Calculated properties

We ran HSE12s on RuIn3 (100) [P42/mnm] (14.0 Å thin film) and found that its theoretical band gap is 0.00 eV.
When LaAu3As2 (010) [P-1] (14.1 Å thin film) is calculated with HSE06, the density of states within about 0.2 eV of the Fermi level is 0.111 states/eV per atom.
We ran PBEsol on LiCuAg2ZrSe4 [P-42m] and found that its volume is 23.6 Å³ per atom.
We ran optPBE-vdW on the point defect Al_Sc (6-fold site) in Sc7Cl12 [R-3] (1 in every 14 substituted) (remark: doubtful: it includes the strain energy of another functional's geometry) and found that its substitution energy is 3.01 eV.
We ran MS1 on the neutral point defect V_Mg in MgHgS2 [R-3m] (28-atom supercell, referenced to the pure elements) (remark: doubtful: it includes the strain energy of another functional's geometry) and found that its formation energy is 6.24 eV.
When the neutral point defect Ga_i in In3GaAl4N8 [P3m1] (48-atom supercell, referenced to the pure elements) is calculated with PBEsol, the formation energy is 4.98 eV.
We ran r2SCAN on the (11-20) surface of BaSr2Ca4 [P3m1] (4.0 Å film) and found that its surface energy is 0.45 J/m².
We ran LDA on Rb2MnHgCl6 (100) [Fm-3m] (7.2 Å thin film) (remark: not the ground state; doubtful: the run may have ended in a false, metastable or unconverged electronic or spin state) and found that its magnetic moment is 0.30 μB per atom.
When the point defect Ru_Ta in M'-type GdTaO4 (1 in every 4 substituted) is calculated with r2SCAN, the net spin moment of the cell is 31 μB and the largest spin moment on one atom is 6.764 μB.
When a thin film exposing the (001) face of MnAl2Ge (thickness: approx. 8 Å, indexing: ordered cell, substitution: Tl for outermost Al) is calculated with HSE06, the theoretical band gap is 0.00 eV.
When the point defect Sn_Al in AuAl [P-31m] (1 in every 18 substituted) is calculated with MACE-MPA-0 (machine-learned potential), the substitution energy is 0.50 eV.
We ran r2SCAN on the point defect P_O (site 4 of 4) in SrCaTi2O6 [Pmc21] (1 in every 24 substituted) and found that its net spin moment of the cell is 1 μB and its largest spin moment on one atom is 0.447 μB.
We ran optB88-vdW on HfZr5Ru4 (110) [P4/mmm] (4.6 Å thin film) (remark: doubtful) and found that its density of states within about 0.2 eV of the Fermi level is 0.876 states/eV per atom.
We ran HSE06 on LaTlSeTe (11-20) [R3m] (4.5 Å thin film) and found that its mean distance to the nearest neighbour is 2.964 Å, its distance between the film's outermost nuclei is 2.543 Å and its shortest distance between two atoms is 2.815 Å.
We ran HSE06 on BaRh3Zn2 [P6/mmm] and found that its volume is 18.2 Å³ per atom.
When Ag3MnF7 (010) [Cm] (7.1 Å thin film) is calculated with HSE03 (remark: doubtful: this k-mesh is coarse for a metal), the electron affinity is 5.06 eV.